Computed values

## ScMnF5 [C2/c]
HSE06 results
remark: doubtful
direction-averaged hole mass mh (harmonic mean): 2.221 mₑ

## C6H5BrN2 [P-1]
r2SCAN+D4 results
remark: doubtful
direction-averaged hole mass mh (harmonic mean): 4.242 mₑ

## tetragonal zircon bismuth orthovanadate
LAK results
direction-averaged hole mass mh (harmonic mean): 0.888 mₑ

## KSbCl4 [C2/m]
r2SCAN+D3(BJ) results
direction-averaged hole mass mh (harmonic mean): 1.456 mₑ
G_VRH: 9.01 GPa
Young's modulus (Voigt–Reuss–Hill average): 22.92 GPa
VRH Poisson's ratio: 0.271

## Mg4MnSe4Te [I-4]
PBEsol results
direction-averaged hole mass mh (harmonic mean): 0.488 mₑ
G_VRH: 13.63 GPa
Young's modulus (Voigt–Reuss–Hill average): 37.25 GPa
elastic stiffness c11: 61.71 GPa
elastic stiffness c12: 36.82 GPa
elastic stiffness c13: 41.18 GPa

## Cs4HClBr2 [P2/m]
HSE06 results
remark: doubtful
direction-averaged hole mass mh (harmonic mean): 3.221 mₑ

## InSbSe3 [Cc]
PBEsol results
direction-averaged hole mass mh (harmonic mean): 0.500 mₑ

## Au2CdSiSe4 [Pmn2_1]
LDA results
remark: doubtful
direction-averaged hole mass mh (harmonic mean): 0.605 mₑ

## alpha-rhombohedral elemental boron, +2.4% biaxial strain in the (11-20) plane, other dimensions held
LMBJ results
direction-averaged hole mass mh (harmonic mean): 0.316 mₑ
experimental value: unstrained B (β-rhombohedral, R-3m): hole mass = 1.8 m_e

## C5H5NO3S [P2_1/c], at 6 GPa
r2SCAN+D3(BJ) results
remark: doubtful
direction-averaged hole mass mh (harmonic mean): 4.350 mₑ

## dibarium trisilicate [P2_1], +1.5% biaxial strain in the (001) plane, other dimensions held
r2SCAN+D3(BJ)-ATM results
remark: doubtful
direction-averaged hole mass mh (harmonic mean): 5.481 mₑ

## C4H5BrClN3 [P-1], +4.5% biaxial strain in the (001) plane
r2SCAN+rVV10 results
remark: doubtful
direction-averaged hole mass mh (harmonic mean): 2.178 mₑ

## HgZnO2 [R-3m], -2.4% biaxial strain in the (10-10) plane, other dimensions held
r2SCAN results
remark: doubtful
direction-averaged hole mass mh (harmonic mean): 1.214 mₑ

## C10H6Tl2F4N4 [C2/m]
LDA results
remark: doubtful
direction-averaged hole mass mh (harmonic mean): 2.433 mₑ

## PbLaAgSe3 [P2_1/m]
WC results
direction-averaged hole mass mh (harmonic mean): 0.869 mₑ

## BaAl2ZrO6 [P2_1/c], +1.2% biaxial strain in the (001) plane
r2SCAN results
direction-averaged hole mass mh (harmonic mean): 1.529 mₑ
strain energy: 2.044 meV atom⁻¹
average of the two in-plane principal stresses (tension taken as positive): 2.170 GPa

## carbon dioxide phase III, at 6 GPa
LDA results
direction-averaged hole mass mh (harmonic mean): 1.855 mₑ

## crystalline borazine (BNH2)
LDA results
direction-averaged hole mass mh (harmonic mean): 6.179 mₑ

## Sc3IrO6 [R-3], -1% biaxial strain in the (0001) plane
PBEsol results
remark: doubtful
direction-averaged hole mass mh (harmonic mean): 2.302 mₑ

## Ru2As2TeSe [P-1]
PBEsol results
remark: doubtful
direction-averaged hole mass mh (harmonic mean): 0.522 mₑ

## Zn7S3Se4 [Imm2]
r2SCAN results
direction-averaged hole mass mh (harmonic mean): 0.369 mₑ

## Pb3HgS4 [P1]
MS-PBEl results
remark: doubtful
direction-averaged hole mass mh (harmonic mean): 0.227 mₑ

## rocksaline MgWN2, +1% biaxial strain in the (0001) plane
r2SCAN results
direction-averaged hole mass mh (harmonic mean): 0.362 mₑ
strain energy: 4.311 meV atom⁻¹
average of the two in-plane principal stresses (tension taken as positive): 7.375 GPa

## lithium antimony hexafluoride [Fm-3m]
PBEsol results
remark: doubtful
direction-averaged hole mass mh (harmonic mean): 3.076 mₑ

## selenious anhydride [P2_12_12_1], +2.4% shear strain between [100] and [001]
rev-vdW-DF2 results
remark: doubtful
direction-averaged hole mass mh (harmonic mean): 3.733 mₑ

## Mg2Sn2SiO8 [C2/m]
r2SCAN results
direction-averaged hole mass mh (harmonic mean): 2.224 mₑ

## Cs2YScTe4 [P-3m1]
r2SCAN results
direction-averaged hole mass mh (harmonic mean): 0.424 mₑ
G_VRH: 17.62 GPa
Young's modulus (Voigt–Reuss–Hill average): 44.19 GPa
elastic stiffness c11: 50.48 GPa
elastic stiffness c12: 18.73 GPa

## C12H4F4Cl2Se2 [P-1], -0.5% uniaxial strain along [010]
rVV10 results
remark: doubtful
direction-averaged hole mass mh (harmonic mean): 1.092 mₑ

## BaZrGeO5 [C2/c]
r2SCAN results
remark: doubtful
direction-averaged hole mass mh (harmonic mean): 0.950 mₑ

## ilmenite-type zinc tin trioxide, -1% uniaxial strain along [0001]
r2SCAN results
direction-averaged hole mass mh (harmonic mean): 2.783 mₑ
strain energy: 0.738 meV atom⁻¹
uniaxial normal stress (compression negative): -1.886 GPa

## BiAlB2O6 [C2]
PBEsol results
remark: doubtful
direction-averaged hole mass mh (harmonic mean): 2.016 mₑ

## La2Hf2O5Se2 [I4/mmm]
r2SCAN results
direction-averaged hole mass mh (harmonic mean): 0.585 mₑ